DFT results

Formula, Space group, Case, Method, Mean electron effective mass [m_e]
In₄Se₃S, P3m1, -, rSCAN, 0.11
CdI2-type MgI₂, P3̄m1, -, PBE+D3(BJ), 0.47
RuO₄, C2/c, -, rev-vdW-DF2, 2.45
P-AuBr, -, -, PBE+D3(BJ), 0.68
portlandite CaH₂O₂, -, (0001) in-plane biaxial strain of -0.75%, PBE+D3(BJ), 0.48
Pd₃Rb₂Te₄, Fddd, "ε_[100] = +3%, uniaxial", PBE, 0.56
HfZr3Se8, I-42m, -, PBEsol, 0.20
Ti₂CaBaO₆, I4̄2m, -, PBE, 1.10